Simulation summary

HSE06 on r²SCAN geometries run on low-density amorphous InGaZnO4 (5.53 g/cm³), O atom (bonded to 1 In and 2 Zn; 3.53 Å from the defect) at an O vacancy (charge 0; the missing O was bonded to 1 Ga and 3 Zn; nearest metals Zn at 1.7 Å, Ga at 1.8 Å, Zn at 2.2 Å, Zn at 3.3 Å and Zn at 3.5 Å) (remark: such values missed their lab check; a learned potential made the glass) finished: quadrupole coupling C_Q of ¹⁷O = 3.76 MHz